Relaxed structures from a DFT study of Ni on Si's site at the Si core of the 90° Shockley partial in SiC (F-43m)

They can include metastable forms and reference structures, such as a clean host or a free molecule. Learned potentials proposed many of the starting structures, and made any amorphous part.

The defect in the dipole's cell (C288NiSi287, charge +2), relaxed in r2SCAN:
576
Lattice="15.0888 -15.1411 0.0158 16.9147 15.1411 -0.0209 0 0 12.3218" pbc="T T T"
C 8.442 -7.885 0.017
C 13.823 -7.883 0.006
Si 15.607 -7.255 0.005
C 15.643 -5.364 0.005
C 20.928 -5.38 0.006
Si 22.702 -4.784 0.022
Si 6.618 -4.692 0.011
Si 17.432 -4.734 0.002
C 22.754 -2.9 0.023
C 27.851 -2.917 0.005
C 6.57 -2.775 0.005
Si 2.894 -2.199 0.005
C 2.669 -0.306 0
Si 6.138 0.423 -0.002
Si 10.98 0.486 0.015
C 16.261 2.21 -0.005
C 27.272 2.156 0.002
C 5.877 2.277 -0.001
C 11.002 2.296 0
Si 12.803 2.888 0
C 12.842 4.747 0.005
C 18.148 4.734 -0.001
C 23.548 4.68 0.027
Si 25.351 5.325 0.004
Si 9.342 5.389 -0.006
Si 14.621 5.372 0.001
Si 19.949 5.354 0.003
C 9.341 7.239 0.001
C 14.63 7.248 0.005
C 19.969 7.256 0.001
Si 11.105 7.853 0.02
Si 16.4 7.886 -0.002
Si 21.76 7.888 0.006
C 11.084 9.713 0.047
C 16.368 9.774 -0.006
C 21.745 9.8 -0.004
Si 12.831 10.355 0.004
Si 18.134 10.409 -0.009
C 8.069 -0.249 0.069
Si 23.543 2.753 0.063
Si 24.526 -2.323 0.169
C 25.059 -0.5 0.605
C 26.596 -0.494 1.313
C 13.06 -12.936 1.541
Si 14.819 -12.295 1.544
C 14.742 -10.406 1.546
C 20.03 -10.356 1.534
Si 16.506 -9.769 1.545
C 11.13 -7.888 1.548
C 16.492 -7.884 1.544
C 21.776 -7.875 1.54
Si 12.929 -7.257 1.548
Si 18.261 -7.248 1.543
C 12.963 -5.352 1.547
C 18.292 -5.368 1.543
C 7.553 -5.302 1.55
Si 20.067 -4.751 1.545
Si 9.37 -4.688 1.527
Si 14.771 -4.733 1.545
C 20.148 -2.868 1.538
C 9.421 -2.76 1.494
C 14.87 -2.837 1.544
Si 11.307 -2.184 1.526
Si 16.692 -2.207 1.537
C 22.169 -0.382 1.487
C 11.611 -0.289 1.539
C 16.918 -0.32 1.521
Si 13.461 0.345 1.536
Si 18.754 0.311 1.495
Si 30.185 0.312 1.502
Si 3.493 0.355 1.541
C 3.265 2.234 1.528
C 13.62 2.221 1.538
C 18.951 2.198 1.525
C 8.417 2.349 1.544
Si 26.271 2.723 1.55
Si 20.792 2.803 1.531
Si 4.973 2.926 1.524
Si 15.417 2.853 1.537
C 15.485 4.735 1.54
C 20.843 4.708 1.541
C 26.244 4.664 1.538
C 10.21 4.777 1.544
Si 6.691 5.417 1.518
Si 17.272 5.369 1.539
C 17.29 7.259 1.539
C 22.667 7.25 1.548
Si 13.748 7.872 1.547
Si 19.073 7.891 1.539
C 13.717 9.748 1.547
C 19.049 9.79 1.533
Si 15.467 10.395 1.534
Si 20.83 10.431 1.534
C 15.381 12.281 1.52
Si 17.12 12.93 1.517
C 16.911 14.822 1.502
Si 11.131 -9.808 1.551
Si 23.547 -7.287 1.552
Si 7.544 -7.241 1.559
C 23.544 -5.443 1.559
Si 25.295 -4.835 1.625
C 3.846 -2.807 1.552
Si 21.925 -2.271 1.552
Si 26.97 -2.329 1.552
Si 5.63 -2.139 1.559
C 5.363 -0.243 1.56
Si 8.455 0.543 1.605
Si 10.189 2.934 1.562
Si 22.653 5.324 1.566
Si 11.983 5.379 1.55
C 11.986 7.238 1.557
C 25.267 -2.994 1.714
C 24.383 2.106 1.655
Si 23.92 0.231 1.867
C 29.292 -0.336 3.005
Si 21.337 0.268 3.016
Si 27.408 0.264 2.959
C 15.719 -12.926 3.083
Si 17.461 -12.28 3.088
C 12.053 -10.423 3.088
C 17.396 -10.399 3.086
Si 13.835 -9.783 3.086
Si 19.144 -9.749 3.084
C 8.442 -7.889 3.096
C 13.823 -7.887 3.086
C 19.132 -7.882 3.084
Si 15.608 -7.256 3.085
Si 20.893 -7.264 3.083
Si 10.237 -7.243 3.089
C 15.644 -5.365 3.084
C 20.904 -5.411 3.085
C 10.259 -5.314 3.084
Si 22.671 -4.841 3.092
Si 6.655 -4.651 3.095
Si 12.079 -4.711 3.088
Si 17.431 -4.735 3.083
C 22.677 -3.018 3.088
C 27.855 -2.902 3.099
C 12.155 -2.802 3.091
C 17.53 -2.848 3.079
C 6.659 -2.666 3.091
Si 2.877 -2.198 3.081
Si 14.014 -2.199 3.085
Si 19.323 -2.224 3.076
Si 8.602 -2.143 3.067
C 2.643 -0.304 3.066
C 9.143 -0.305 3.054
C 14.245 -0.31 3.088
C 19.536 -0.335 3.054
Si 0.832 0.325 3.059
Si 16.084 0.326 3.071
Si 10.876 0.362 3.125
C 11.013 2.238 3.08
C 16.27 2.211 3.072
C 21.653 2.155 3.094
C 27.248 2.162 3.062
C 5.813 2.374 3.075
Si 18.081 2.841 3.07
Si 29.036 2.817 3.057
Si 12.79 2.863 3.088
Si 7.55 3.008 3.073
C 12.842 4.736 3.086
C 18.153 4.734 3.076
C 23.544 4.678 3.127
C 7.571 4.836 3.063
Si 25.352 5.321 3.086
Si 9.341 5.412 3.082
Si 14.618 5.367 3.083
Si 19.954 5.356 3.08
C 14.629 7.245 3.084
C 9.34 7.258 3.083
C 19.977 7.263 3.078
Si 11.11 7.853 3.103
Si 16.398 7.884 3.079
Si 21.772 7.899 3.084
C 11.095 9.702 3.128
C 16.365 9.771 3.074
C 21.767 9.828 3.075
Si 12.831 10.361 3.093
Si 18.13 10.406 3.071
C 18.038 12.297 3.059
Si 14.472 12.917 3.052
Si 6.008 0.531 3.166
Si 23.532 2.754 3.184
Si 24.359 -2.346 3.266
C 23.843 -0.513 3.731
Si 8.116 0.531 4.319
C 22.301 -0.502 4.402
C 26.74 -0.38 4.544
C 13.043 -12.939 4.62
Si 14.81 -12.3 4.624
C 14.737 -10.41 4.628
C 20.026 -10.354 4.635
Si 11.15 -9.786 4.631
Si 16.502 -9.772 4.627
C 11.14 -7.875 4.629
C 16.489 -7.886 4.627
C 21.775 -7.864 4.628
Si 12.935 -7.251 4.627
Si 18.258 -7.252 4.626
Si 23.547 -7.273 4.64
Si 7.543 -7.243 4.637
C 18.287 -5.374 4.625
C 23.547 -5.424 4.644
C 7.551 -5.307 4.634
C 12.968 -5.35 4.625
Si 20.061 -4.764 4.625
Si 9.366 -4.681 4.637
Si 14.773 -4.731 4.624
C 20.134 -2.892 4.62
C 3.818 -2.83 4.617
C 9.408 -2.75 4.648
C 14.874 -2.838 4.621
Si 21.907 -2.328 4.61
Si 26.965 -2.271 4.63
Si 5.582 -2.152 4.619
Si 16.691 -2.205 4.618
C 5.186 -0.276 4.641
C 16.911 -0.318 4.613
Si 3.426 0.343 4.623
Si 18.729 0.316 4.598
Si 30.161 0.309 4.565
C 3.252 2.232 4.617
C 13.634 2.221 4.622
C 18.938 2.204 4.614
C 8.429 2.337 4.571
Si 15.422 2.85 4.617
Si 20.771 2.817 4.619
Si 26.342 2.803 4.635
Si 4.963 2.925 4.625
Si 10.193 2.92 4.614
C 15.49 4.735 4.62
C 20.835 4.718 4.625
C 26.28 4.708 4.621
C 10.212 4.776 4.613
Si 22.645 5.335 4.647
Si 6.687 5.429 4.609
Si 11.985 5.379 4.629
Si 17.274 5.366 4.618
C 11.988 7.239 4.638
C 17.29 7.256 4.618
C 22.664 7.255 4.629
Si 13.75 7.871 4.627
Si 19.071 7.885 4.618
C 13.721 9.743 4.626
C 19.042 9.781 4.611
Si 15.467 10.398 4.613
Si 20.818 10.418 4.612
C 15.378 12.287 4.598
Si 17.118 12.931 4.596
C 16.905 14.825 4.575
Si 25.304 -4.822 4.683
C 25.282 -2.972 4.738
Si 11.3 -2.16 4.657
C 11.599 -0.274 4.693
Si 13.436 0.341 4.651
C 24.558 2.14 4.739
Si 24.991 0.258 4.952
C 7.783 -0.292 5.947
Si 21.509 0.259 6.045
Si 8.312 -2.144 6.104
C 19.622 -0.338 6.099
C 29.372 -0.339 6.123
Si 27.573 0.263 6.079
C 21.685 2.157 6.136
C 5.871 2.259 6.138
Si 7.576 2.962 6.113
C 7.573 4.806 6.133
C 18.04 12.299 6.141
Si 14.478 12.908 6.14
C 15.714 -12.927 6.168
Si 17.456 -12.281 6.169
C 12.056 -10.416 6.172
C 17.396 -10.397 6.17
Si 13.837 -9.78 6.17
Si 19.144 -9.738 6.169
C 8.443 -7.886 6.178
C 13.824 -7.883 6.168
C 19.138 -7.868 6.169
Si 15.608 -7.254 6.167
Si 10.24 -7.246 6.172
Si 20.905 -7.247 6.17
C 15.643 -5.362 6.166
C 20.928 -5.378 6.171
C 10.269 -5.325 6.166
Si 22.702 -4.783 6.184
Si 6.6 -4.707 6.17
Si 12.089 -4.718 6.168
Si 17.432 -4.733 6.164
C 22.755 -2.899 6.184
C 27.852 -2.915 6.166
C 6.526 -2.811 6.162
C 12.186 -2.822 6.169
C 17.533 -2.843 6.159
Si 2.881 -2.201 6.165
Si 14.028 -2.199 6.166
Si 19.334 -2.22 6.152
C 2.642 -0.309 6.178
C 14.275 -0.314 6.171
Si 0.821 0.324 6.156
Si 16.082 0.324 6.155
Si 6.034 0.368 6.154
C 16.269 2.211 6.159
C 27.272 2.156 6.164
C 11.073 2.351 6.154
Si 18.075 2.843 6.155
Si 23.543 2.753 6.224
Si 29.047 2.827 6.153
Si 12.825 2.906 6.16
C 18.149 4.732 6.16
C 23.547 4.679 6.188
C 12.866 4.768 6.166
Si 25.351 5.324 6.164
Si 9.341 5.402 6.151
Si 14.63 5.382 6.163
Si 19.948 5.352 6.164
C 9.34 7.249 6.159
C 14.637 7.257 6.166
C 19.966 7.251 6.161
Si 11.106 7.859 6.18
Si 16.403 7.889 6.159
Si 21.755 7.88 6.166
C 11.085 9.718 6.207
C 16.368 9.776 6.154
C 21.733 9.785 6.155
Si 12.832 10.358 6.165
Si 18.131 10.407 6.151
Si 24.526 -2.322 6.33
Si 10.903 0.507 6.274
C 25.06 -0.5 6.766
Si 8.787 0.528 7.252
C 26.596 -0.494 7.474
C 9.392 -2.699 7.636
C 22.168 -0.382 7.648
C 8.453 2.334 7.609
C 13.059 -12.936 7.706
Si 14.818 -12.296 7.709
C 14.741 -10.407 7.709
C 20.035 -10.374 7.699
Si 11.131 -9.808 7.713
Si 16.505 -9.769 7.709
C 11.13 -7.888 7.712
C 16.492 -7.884 7.707
C 21.778 -7.884 7.707
Si 12.93 -7.258 7.709
Si 23.547 -7.29 7.714
Si 7.545 -7.241 7.719
Si 18.261 -7.248 7.708
C 12.966 -5.355 7.709
C 18.291 -5.367 7.705
C 23.544 -5.445 7.721
C 7.55 -5.303 7.707
Si 20.067 -4.75 7.709
Si 9.36 -4.662 7.685
Si 14.772 -4.733 7.707
C 20.147 -2.867 7.7
C 3.829 -2.819 7.71
C 14.875 -2.839 7.707
Si 21.924 -2.272 7.714
Si 26.97 -2.329 7.714
Si 5.608 -2.17 7.717
Si 16.695 -2.205 7.699
Si 11.322 -2.148 7.691
C 16.928 -0.319 7.685
Si 3.481 0.349 7.715
Si 13.468 0.333 7.72
Si 18.757 0.311 7.658
Si 30.184 0.312 7.669
C 3.27 2.229 7.691
C 13.634 2.22 7.703
C 18.953 2.199 7.688
Si 26.27 2.723 7.711
Si 20.792 2.803 7.693
Si 4.988 2.902 7.669
Si 15.419 2.851 7.7
Si 10.198 2.965 7.675
C 15.49 4.736 7.703
C 20.843 4.708 7.702
C 26.244 4.664 7.699
C 10.219 4.804 7.698
Si 22.653 5.323 7.727
Si 6.697 5.402 7.68
Si 11.99 5.39 7.703
Si 17.273 5.368 7.7
C 11.99 7.247 7.717
C 22.667 7.249 7.709
C 17.29 7.258 7.7
Si 13.75 7.877 7.707
Si 19.071 7.887 7.699
C 13.718 9.752 7.708
C 19.043 9.785 7.694
Si 15.468 10.397 7.695
Si 20.821 10.42 7.693
C 15.381 12.282 7.683
Si 17.119 12.93 7.681
C 16.91 14.822 7.676
Si 25.294 -4.836 7.786
C 5.357 -0.273 7.753
C 11.697 -0.288 7.754
C 24.383 2.106 7.816
C 25.266 -2.994 7.875
Si 23.92 0.231 8.028
C 8.911 -0.194 8.975
Si 27.406 0.264 9.121
C 15.727 -12.927 9.248
Si 17.471 -12.282 9.249
C 12.052 -10.424 9.25
C 17.4 -10.402 9.248
Si 13.834 -9.784 9.248
Si 19.15 -9.758 9.244
C 13.824 -7.888 9.248
C 19.134 -7.889 9.246
Si 15.607 -7.257 9.247
Si 20.896 -7.272 9.246
Si 10.235 -7.236 9.248
C 15.644 -5.366 9.246
C 20.904 -5.417 9.248
C 10.254 -5.299 9.238
Si 12.081 -4.711 9.246
Si 17.431 -4.735 9.245
C 22.676 -3.02 9.25
C 12.159 -2.81 9.25
C 17.531 -2.847 9.241
C 6.634 -2.703 9.244
Si 2.882 -2.203 9.246
Si 14.021 -2.199 9.247
Si 19.324 -2.223 9.238
Si 8.524 -2.095 9.205
C 2.663 -0.308 9.247
C 19.539 -0.335 9.216
C 29.288 -0.337 9.168
Si 0.839 0.325 9.231
Si 16.099 0.324 9.24
Si 21.338 0.268 9.178
Si 10.77 0.387 9.23
C 16.272 2.21 9.239
C 27.247 2.162 9.224
C 5.856 2.314 9.217
C 10.995 2.252 9.219
Si 18.081 2.841 9.233
Si 29.035 2.817 9.22
Si 7.603 2.909 9.179
Si 12.778 2.863 9.23
C 12.839 4.737 9.243
C 18.153 4.733 9.238
C 7.585 4.778 9.214
Si 25.351 5.322 9.247
Si 9.339 5.399 9.234
Si 14.616 5.366 9.241
Si 19.954 5.355 9.242
C 9.338 7.249 9.246
C 14.628 7.245 9.245
C 19.975 7.261 9.239
Si 16.398 7.883 9.24
Si 21.769 7.895 9.244
C 16.365 9.771 9.236
C 21.762 9.82 9.234
Si 18.13 10.405 9.232
C 18.041 12.298 9.223
Si 14.472 12.916 9.214
C 8.442 -7.886 9.257
Si 22.671 -4.845 9.254
Si 6.647 -4.663 9.25
C 27.854 -2.903 9.261
C 14.28 -0.313 9.258
Si 6.059 0.496 9.291
C 21.654 2.156 9.256
Si 23.532 2.754 9.345
C 23.544 4.679 9.289
Si 11.108 7.849 9.262
C 11.093 9.698 9.29
Si 12.83 10.359 9.254
Si 24.358 -2.348 9.428
C 23.843 -0.514 9.892
C 22.302 -0.503 10.564
Ni 8.145 0.387 10.562
C 26.737 -0.382 10.705
Si 30.16 0.309 10.727
C 8.412 2.306 10.739
C 16.905 14.823 10.737
C 13.046 -12.939 10.78
Si 14.813 -12.3 10.785
C 14.737 -10.41 10.788
C 20.04 -10.371 10.787
Si 11.149 -9.785 10.79
Si 16.503 -9.772 10.787
C 11.139 -7.873 10.786
C 16.489 -7.887 10.787
C 21.782 -7.886 10.786
Si 12.935 -7.252 10.786
Si 18.258 -7.253 10.784
Si 23.549 -7.282 10.801
Si 7.544 -7.241 10.799
C 12.969 -5.352 10.783
C 18.287 -5.376 10.785
C 23.546 -5.43 10.807
C 7.551 -5.303 10.793
Si 20.061 -4.765 10.784
Si 25.303 -4.826 10.844
Si 9.359 -4.668 10.787
Si 14.774 -4.733 10.784
C 20.134 -2.892 10.781
C 3.836 -2.822 10.784
C 14.877 -2.841 10.783
C 9.392 -2.715 10.785
Si 21.907 -2.329 10.771
Si 26.963 -2.273 10.791
Si 5.614 -2.171 10.782
Si 11.286 -2.178 10.794
Si 16.695 -2.206 10.781
C 5.33 -0.28 10.803
C 11.54 -0.285 10.793
C 16.922 -0.319 10.78
Si 3.478 0.35 10.784
Si 13.443 0.345 10.779
Si 18.735 0.315 10.762
C 3.281 2.231 10.774
C 13.61 2.22 10.78
C 18.94 2.204 10.777
Si 20.772 2.818 10.781
Si 26.341 2.804 10.796
Si 4.999 2.91 10.778
Si 10.165 2.893 10.75
Si 15.414 2.85 10.776
C 15.483 4.733 10.781
C 20.836 4.719 10.787
C 26.28 4.709 10.782
C 10.202 4.758 10.775
Si 22.646 5.336 10.809
Si 6.706 5.397 10.759
Si 11.977 5.368 10.783
Si 17.272 5.366 10.779
C 11.983 7.23 10.799
C 17.289 7.256 10.78
C 22.664 7.257 10.79
Si 13.747 7.866 10.786
Si 19.072 7.886 10.779
C 13.719 9.739 10.787
C 19.046 9.784 10.773
Si 15.466 10.395 10.775
Si 20.825 10.42 10.773
C 15.379 12.286 10.76
Si 17.12 12.93 10.759
C 25.281 -2.975 10.9
C 24.558 2.14 10.901
Si 24.99 0.258 11.113
Si 21.511 0.259 12.207
Si 27.572 0.262 12.239
C 15.723 -12.926 12.323
Si 17.466 -12.28 12.326
C 12.056 -10.416 12.331
C 17.4 -10.397 12.325
Si 13.837 -9.779 12.33
Si 19.149 -9.739 12.321
C 19.139 -7.87 12.323
Si 20.907 -7.251 12.323
Si 10.239 -7.247 12.327
C 10.268 -5.326 12.316
Si 12.087 -4.723 12.323
C 12.178 -2.821 12.318
C 17.534 -2.845 12.321
Si 14.024 -2.206 12.32
Si 19.335 -2.221 12.313
Si 8.386 -2.148 12.318
C 14.254 -0.315 12.317
C 19.625 -0.339 12.262
C 29.369 -0.34 12.281
Si 0.832 0.325 12.307
Si 16.08 0.323 12.31
C 21.686 2.157 12.297
Si 18.074 2.843 12.314
Si 29.047 2.828 12.312
Si 7.585 2.937 12.289
C 7.582 4.789 12.305
C 18.048 12.302 12.302
Si 14.477 12.907 12.301
